At the DFT (PBEsol) level, Fe5PdNi6 (space group Cmmm) (-4.5% uniaxial strain along [100], other dimensions held) shows an average distance from each atom to its closest neighbor of 2.417 Å, a minimum first-shell coordination distance d_min of Ni of 2.392 Å and a maximum first-shell bond length around nickel of 2.598 Å.
At the r2SCAN meta-GGA level, orthorhombic TaNbCr₂Mo₂ intermetallic (space group Imm2) shows a formation energy from the elements of 0.12 eV per atom.